{"compound": "half-Heusler NiMgSb", "method": "PBEsol+DMFT", "max. long-lived d moment (PM state) [μ_B]": 0.057, "maximum short-time (τ = 0) d-shell moment [μ_B]": 0.903, "ratio of the quasiparticle effective mass to the band mass": 1.189}
{"compound": "VCa₂O₄", "space_group": "No. 227", "method": "PBEsol+DMFT", "max. long-lived d moment (PM state) [μ_B]": 0.966, "maximum short-time (τ = 0) d-shell moment [μ_B]": 1.524}
{"compound": "CsCl-type FeCo", "method": "PBEsol+DMFT", "max. long-lived d moment (PM state) [μ_B]": 2.419, "maximum short-time (τ = 0) d-shell moment [μ_B]": 2.682}
{"compound": "AuPdRhZr", "space_group": "No. 47", "system": "-1.6% axial strain in the [010] direction", "method": "PBEsol+DMFT", "max. long-lived d moment (PM state) [μ_B]": 0.013, "maximum short-time (τ = 0) d-shell moment [μ_B]": 1.175, "ratio of the quasiparticle effective mass to the band mass": 1.017}
{"compound": "ZrV3Ru4", "space_group": "Im-3m", "method": "PBEsol+DMFT", "max. long-lived d moment (PM state) [μ_B]": 0.550, "maximum short-time (τ = 0) d-shell moment [μ_B]": 1.942, "ratio of the quasiparticle effective mass to the band mass": 1.438}
{"compound": "Fe3Ge", "space_group": "Fm-3m", "system": "+2.4% uniaxial strain along [111], other dimensions held", "method": "PBEsol+DMFT", "max. long-lived d moment (PM state) [μ_B]": 2.425, "maximum short-time (τ = 0) d-shell moment [μ_B]": 2.662}
{"compound": "Mn6N", "space_group": "P-31m", "method": "PBEsol+DMFT", "max. long-lived d moment (PM state) [μ_B]": 0.568, "maximum short-time (τ = 0) d-shell moment [μ_B]": 2.150, "ratio of the quasiparticle effective mass to the band mass": 1.750}
{"compound": "Al₂Ni", "space_group": "No. 225", "method": "PBEsol+DMFT", "max. long-lived d moment (PM state) [μ_B]": 0.015, "maximum short-time (τ = 0) d-shell moment [μ_B]": 0.924, "ratio of the quasiparticle effective mass to the band mass": 1.059}